Q: What does r2SCAN+rVV10 give for Ba2BiMnS5 (No. 36)?
A: The u_rms(Mn) along a at 298 K is 0.092 Å, the RMS atomic displacement (Mn, b axis, 298 K) is 0.112 Å, the rms thermal displacement of Mn atoms parallel to c at 298 K is 0.122 Å, the u_rms(S) along a at 298 K is 0.103 Å, the RMS atomic displacement (S, b axis, 298 K) is 0.120 Å and the rms thermal displacement of S atoms parallel to c at 298 K is 0.121 Å.

Task: estimate the DFT-r2SCAN result for AgAlSiS4 (No. 82).
Answer: rms thermal displacement of Ag atoms parallel to c at 298 K 0.152 Å, r.m.s. amplitude of thermal vibration of Ag transverse to the c-axis at T = 298 K 0.147 Å, rms thermal displacement of Al atoms parallel to c at 298 K 0.101 Å, r.m.s. amplitude of thermal vibration of Al transverse to the c-axis at T = 298 K 0.097 Å, rms thermal displacement of Si atoms parallel to c at 298 K 0.092 Å and r.m.s. amplitude of thermal vibration of Si transverse to the c-axis at T = 298 K 0.096 Å

Task: estimate the r2SCAN+rVV10 result for C2H8Cl2MnN4O2 (No. 45).
Answer: u_rms(H) along a at 298 K 0.200 Å, RMS atomic displacement (H, b axis, 298 K) 0.189 Å, rms thermal displacement of H atoms parallel to c at 298 K 0.267 Å, u_rms(Cl) along a at 298 K 0.137 Å, RMS atomic displacement (Cl, b axis, 298 K) 0.144 Å and rms thermal displacement of Cl atoms parallel to c at 298 K 0.140 Å

Q: What does r2SCAN+U give for Cs3Mo4O4(PO4)3 (No. 1)?
A: The u_rms(P) along a at 298 K is 0.092 Å, the RMS atomic displacement (P, b axis, 298 K) is 0.093 Å, the rms thermal displacement of P atoms parallel to c at 298 K is 0.094 Å, the u_rms(O) along a at 298 K is 0.107 Å, the RMS atomic displacement (O, b axis, 298 K) is 0.108 Å and the rms thermal displacement of O atoms parallel to c at 298 K is 0.108 Å.

Q: What does r2SCAN+rVV10 give for AgAlGeSe4 (No. 82)?
A: The rms thermal displacement of Ag atoms parallel to c at 298 K is 0.153 Å, the r.m.s. amplitude of thermal vibration of Ag transverse to the c-axis at T = 298 K is 0.160 Å, the rms thermal displacement of Al atoms parallel to c at 298 K is 0.109 Å, the r.m.s. amplitude of thermal vibration of Al transverse to the c-axis at T = 298 K is 0.108 Å, the rms thermal displacement of Ge atoms parallel to c at 298 K is 0.100 Å and the r.m.s. amplitude of thermal vibration of Ge transverse to the c-axis at T = 298 K is 0.111 Å.

Q: What does DFT-r2SCAN give for Cu2InAlSeS3 (P1)?
A: The u_rms(Al) along a at 298 K is 0.095 Å, the RMS atomic displacement (Al, b axis, 298 K) is 0.094 Å, the rms thermal displacement of Al atoms parallel to c at 298 K is 0.093 Å, the u_rms(Se) along a at 298 K is 0.097 Å, the RMS atomic displacement (Se, b axis, 298 K) is 0.092 Å and the rms thermal displacement of Se atoms parallel to c at 298 K is 0.095 Å.

Q: What does r2SCAN+rVV10 give for HIO3 (P212121)?
A: The u_rms(H) along a at 298 K is 0.175 Å, the RMS atomic displacement (H, b axis, 298 K) is 0.134 Å, the rms thermal displacement of H atoms parallel to c at 298 K is 0.191 Å, the u_rms(I) along a at 298 K is 0.092 Å, the RMS atomic displacement (I, b axis, 298 K) is 0.094 Å and the rms thermal displacement of I atoms parallel to c at 298 K is 0.086 Å.

Task: estimate the r2SCAN+rVV10 result for arsenic dioxide (AsO2) (No. 2).
Answer: u_rms(As) along a at 298 K 0.091 Å, RMS atomic displacement (As, b axis, 298 K) 0.104 Å, rms thermal displacement of As atoms parallel to c at 298 K 0.078 Å, u_rms(O) along a at 298 K 0.110 Å, RMS atomic displacement (O, b axis, 298 K) 0.113 Å and rms thermal displacement of O atoms parallel to c at 298 K 0.095 Å

Task: estimate the r2SCAN+U result for FeOsO4 (No. 109).
Answer: rms thermal displacement of Fe atoms parallel to c at 298 K 0.058 Å, r.m.s. amplitude of thermal vibration of Fe transverse to the c-axis at T = 298 K 0.069 Å, rms thermal displacement of Os atoms parallel to c at 298 K 0.046 Å, r.m.s. amplitude of thermal vibration of Os transverse to the c-axis at T = 298 K 0.050 Å, rms thermal displacement of O atoms parallel to c at 298 K 0.064 Å and r.m.s. amplitude of thermal vibration of O transverse to the c-axis at T = 298 K 0.073 Å

Q: What does DFT-r2SCAN give for Cu2MgSiSeS3 (Cm)?
A: The u_rms(Cu) along a at 298 K is 0.122 Å, the RMS atomic displacement (Cu, b axis, 298 K) is 0.126 Å, the rms thermal displacement of Cu atoms parallel to c at 298 K is 0.123 Å, the u_rms(Mg) along a at 298 K is 0.108 Å, the RMS atomic displacement (Mg, b axis, 298 K) is 0.106 Å and the rms thermal displacement of Mg atoms parallel to c at 298 K is 0.125 Å.

Q: What does DFT-r2SCAN give for AgGeSiP3 (No. 8)?
A: The u_rms(Si) along a at 298 K is 0.081 Å, the RMS atomic displacement (Si, b axis, 298 K) is 0.086 Å, the rms thermal displacement of Si atoms parallel to c at 298 K is 0.085 Å, the u_rms(P) along a at 298 K is 0.084 Å, the RMS atomic displacement (P, b axis, 298 K) is 0.096 Å and the rms thermal displacement of P atoms parallel to c at 298 K is 0.086 Å.

Task: estimate the DFT-r2SCAN result for orthorhombic silver(I) sulfate (No. 70).
Answer: u_rms(Ag) along a at 298 K 0.157 Å, RMS atomic displacement (Ag, b axis, 298 K) 0.168 Å, rms thermal displacement of Ag atoms parallel to c at 298 K 0.135 Å, u_rms(S) along a at 298 K 0.122 Å, RMS atomic displacement (S, b axis, 298 K) 0.130 Å and rms thermal displacement of S atoms parallel to c at 298 K 0.111 Å